Q: What does PBEsol give for Al2SrZn2 (100) (space group I4/mmm, no. 139) (4.2 Å film)?
A: The WF is 3.5 eV.

Task: estimate the WC result for the (101) surface of MnFeAl4 (space group P4/mmm) (11.3 Å film) (remark: doubtful).
Answer: WF 4.2 eV

Task: estimate the r2SCAN result for a (100) thin film of MoTa7 (about 9 Å thick ({110} on the underlying cubic axes)).
Answer: WF 4.9 eV

Q: What does r2SCAN+rVV10 give for Ni2PdSc3 (110) (space group P4/mmm, no. 123) (6.7 Å film)?
A: The WF is 3.7 eV.

Task: estimate the r2SCAN result for the (001) surface of ReTe2 (space group Pa-3) (13.1 Å film).
Answer: WF 4.7 eV

Task: estimate the BEEF-vdW result for a (100) thin film of CoGaPtTi (about 10 Å thick).
Answer: WF 4.4 eV

Task: estimate the r2SCAN+D3(BJ) result for AlMg2Pd4Y (11-20) (space group R-3m, no. 166) (4.5 Å film).
Answer: WF 3.6 eV

Q: What does HSE06 give for CN3Nb2Ta2 (11-20) (space group P-3m1, no. 164) (4.6 Å film)?
A: The WF is 4.0 eV.

Task: estimate the r2SCAN result for the (11-20) surface of BaCaNi4Ge2 (space group P-6m2) (8.1 Å film).
Answer: WF 3.3 eV

Task: estimate the r2SCAN+rVV10 result for the (100) face of tricobalt boride (Co3B) (space group Pnma, no. 62) (7.6 Å film).
Answer: WF 4.5 eV

Task: estimate the HSE06 result for the (101) surface of V4SiSb2 (space group I4/mcm) (10.5 Å film).
Answer: WF 4.3 eV

Task: estimate the HSE06 result for the (10-10) surface of LuRe2 (space group P63/mmc) (13.8 Å film).
Answer: WF 3.3 eV

Q: What does HSE06 give for the (100) surface of BaGa2Ge2 (space group I4/mmm) (4.5 Å film)?
A: The WF is 3.6 eV.

Q: What does PBEsol give for AuHf2Ta (110) (space group P4/mmm, no. 123) (7.1 Å film)?
A: The WF is 4.4 eV.

Q: What does PBEsol give for L21 Ag2DyIn (110) (4.9 Å film)?
A: The WF is 3.4 eV.

Task: estimate the optB86b-vdW result for Cu2Ti (10-10) (space group P6/mmm, no. 191) (7.3 Å film).
Answer: WF 5.0 eV